## MgCd2ZnTe4 (space group I-4), +1% biaxial strain in the (001) plane
GGA-PBE results
CBM effective mass: 0.09 m_0

## HfZrGe2O8 (space group I-4), +1.5% isotropic strain within the (001) plane
GGA-PBEsol results
CBM effective mass: 0.87 m_0

## MgZnO2 (space group Cm)
TPSS results
CBM effective mass: 0.26 m_0

## GeSi3O8 (space group C2/m), +0.75% isotropic strain within the (010) plane
GGA-PBE results
CBM effective mass: 0.41 m_0